Computed values

1. Si-I, boron interstitial, spin magnetic moments of 1 and 0 μB in charge states 0 and -1, respectively: HSE06 hybrid DFT (remark: one charge is never the lowest (negative U); such values missed their lab check) emission FWHM at 0 K for hole capture in charge state -1 0.16 eV
2. amorphous Ga-Zn oxide (Ga:Zn = 1:5), O atom (bonded to 1 Ga and 3 Zn; 3.69 Å from the defect) at an O vacancy holding one H (charge +1; as H on metal; the missing O was bonded to 4 Zn; nearest metals Zn at 1.8 Å, Zn at 1.9 Å, Zn at 1.9 Å, Zn at 2.7 Å and Ga at 3.8 Å): HSE06 on r²SCAN geometries (remark: such values missed their lab check; a learned potential made the glass) ¹⁷O quadrupolar coupling constant C_Q -2.60 MHz